Formula	Space group	Method	Result
half-Heusler MgCuBi	-	r²SCAN	plasma energy in r2SCAN 3.29 eV; resistivity at 300 K of a square wire 8 nm wide in r2SCAN 47.2 μΩ cm; phonon-limited resistivity at 77 K by Ziman's formula in r2SCAN 3.43 μΩ cm; rise of the phonon-limited resistivity with temperature at 300 K in r2SCAN 0.35 % per K; Drude lifetime of the electrons at 300 K in r2SCAN 25.5 fs; ratio of the highest to the lowest resistivity by direction in r2SCAN 1
Y3AlO	No. 221	r²SCAN	plasma energy in r2SCAN 4.01 eV; resistivity at 300 K of a square wire 8 nm wide in r2SCAN 49.2 μΩ cm; phonon-limited resistivity at 77 K by Ziman's formula in r2SCAN 4.52 μΩ cm; rise of the phonon-limited resistivity with temperature at 300 K in r2SCAN 0.38 % per K; Drude lifetime of the electrons at 300 K in r2SCAN 9.7 fs; ratio of the highest to the lowest resistivity by direction in r2SCAN 1
LiRhAl2	No. 225	r²SCAN	plasma energy in r2SCAN 7.35 eV; resistivity at 300 K of a square wire 8 nm wide in r2SCAN 19.4 μΩ cm; phonon-limited resistivity at 77 K by Ziman's formula in r2SCAN 1.16 μΩ cm; rise of the phonon-limited resistivity with temperature at 300 K in r2SCAN 0.38 % per K; Drude lifetime of the electrons at 300 K in r2SCAN 10.4 fs; ratio of the highest to the lowest resistivity by direction in r2SCAN 1
ThRhAl	No. 189	r²SCAN	plasma energy in r2SCAN 3.27 eV; resistivity at 300 K of a square wire 8 nm wide in r2SCAN 39.8 μΩ cm; phonon-limited resistivity at 77 K by Ziman's formula in r2SCAN 8.59 μΩ cm; rise of the phonon-limited resistivity with temperature at 300 K 0.35 % per K; Drude lifetime of the electrons at 300 K in r2SCAN 10.1 fs; ratio of the highest to the lowest resistivity by direction in r2SCAN 2.06
ThSnPo	No. 139	r²SCAN	plasma energy in r2SCAN 2.80 eV; resistivity at 300 K of a square wire 8 nm wide in r2SCAN 69.9 μΩ cm; phonon-limited resistivity at 77 K by Ziman's formula in r2SCAN 5.75 μΩ cm; rise of the phonon-limited resistivity with temperature at 300 K in r2SCAN 0.35 % per K; Drude lifetime of the electrons at 300 K 21.8 fs; ratio of the highest to the lowest resistivity by direction in r2SCAN 5.35
RbCu4Se3	No. 123	r²SCAN	plasma energy in r2SCAN 2.21 eV; resistivity at 300 K of a square wire 8 nm wide in r2SCAN 96.8 μΩ cm; phonon-limited resistivity at 77 K by Ziman's formula in r2SCAN 21.59 μΩ cm; rise of the phonon-limited resistivity with temperature at 300 K in r2SCAN 0.34 % per K; Drude lifetime of the electrons at 300 K 10.4 fs; ratio of the highest to the lowest resistivity by direction in r2SCAN 6.23
Ti6CO2	P-31m	r²SCAN	plasma energy in r2SCAN 2.92 eV; resistivity at 300 K of a square wire 8 nm wide in r2SCAN 129.6 μΩ cm; phonon-limited resistivity at 77 K by Ziman's formula in r2SCAN 13.22 μΩ cm; rise of the phonon-limited resistivity with temperature at 300 K in r2SCAN 0.40 % per K; Drude lifetime of the electrons at 300 K in r2SCAN 4.8 fs; ratio of the highest to the lowest resistivity by direction 1.06
LuNiOsSi2	I-4m2	r²SCAN	plasma energy in r2SCAN 4.36 eV; resistivity at 300 K of a square wire 8 nm wide in r2SCAN 25.1 μΩ cm; phonon-limited resistivity at 77 K by Ziman's formula in r2SCAN 2.66 μΩ cm; rise of the phonon-limited resistivity with temperature at 300 K in r2SCAN 0.38 % per K; Drude lifetime of the electrons at 300 K in r2SCAN 14.6 fs; ratio of the highest to the lowest resistivity by direction in r2SCAN 1.75